Computed values

Calculations on NaTlCu2Te2 (P-3m1, #164) with PBEsol yield an electron effective mass m* of 0.34 m_0.
Calculations on hcp Ru with EAM (force field) yield a lowest ω_opt(Γ) (< 0 if imaginary) of 159.4 1/cm.
Calculations on Na2HfTeO6 (R-3, #148) with PBEsol (remark: without LO-TO splitting) yield a highest phonon wavenumber at q = 0 (without LO–TO splitting) of 838 1/cm.
With PET-OMat-S (machine-learned potential), we obtain for NbRhCo4 (F-43m, #216) a modulus of rigidity (Hill average) of 85.24 GPa, a VRH-averaged elastic modulus E of 223.4 GPa, a single-crystal elastic constant C11 of 307.9 GPa, a single-crystal elastic constant C12 of 140.8 GPa, a single-crystal elastic constant C44 of 86.37 GPa and a maximum zone-centre phonon frequency ω_max of the modelled cell of 357.2 1/cm.
With r2SCAN+D3(BJ), we obtain for AsOF (Pna2_1, #33) (remark: doubtful: two programs disagree under rVV10) a lattice parameter a of 5.962 Å and a unit-cell parameter b of 7.776 Å.
Calculations on CaAuZn2Si (I4mm) with PBEsol yield a cell volume per atom of 18.3 Å^3/atom.
Calculations on Zn2GaNO2 (Cmc2_1, #36) with PBEsol (remark: doubtful) yield a mean clamped-ion dielectric constant of 5.373, a lattice thermal conductivity at 300 K, averaged over x, y and z of 35.00 W m⁻¹ K⁻¹, an isotopically pure lattice thermal conductivity κ_pure at 300 K, averaged over x, y and z of 37.13 W m⁻¹ K⁻¹ and a direction-averaged n(0) of 2.318.
With r²SCAN, we obtain for HfNi2As2 (P-3m1, #164) a ρλ along the c-axis of 11.11 10⁻¹⁶ Ω m².
With PET-OMat-S (machine-learned potential), we obtain for CaIr2SiGe (I4mm, #107) a lowest ω_opt(Γ) (< 0 if imaginary) of 117.7 1/cm.
With PBEsol, we obtain for Zr4InSiC2 (P-6m2, #187) an average DOS within approximately ±0.2 eV of the Fermi level of 0.354 states/eV per atom, a modulus of rigidity (Hill average) of 93.86 GPa, a VRH-averaged elastic modulus E of 230.9 GPa, a single-crystal elastic constant C11 of 266.4 GPa, a single-crystal elastic constant C12 of 74.72 GPa and a single-crystal elastic constant C13 of 86.28 GPa.
When B (phase not stated) at ambient pressure is measured, the Poisson's ratio is 0.2, the longitudinal speed of sound is 14.2 km/s (ceramic, ultrasonic velocity), the transverse speed of sound is 9 km/s and the Debye temperature is 1250 K. Calculations on α-B (at 2.5 gigapascals) with PET-OMAD-S (machine-learned potential) yield a single-crystal elastic constant C44 of 218.3 GPa, a Poisson's ratio ν_H in the Hill approximation of 0.109, a longitudinal sound speed in the polycrystalline material of 13.89 km s⁻¹, a polycrystalline transverse sound velocity of 9.199 km s⁻¹ and a Debye temperature from elastic constants of 1561 K.
Calculations on Sn3ZnO4 (Amm2, #38) with mBJ yield an electron effective mass m* of 0.39 m_0.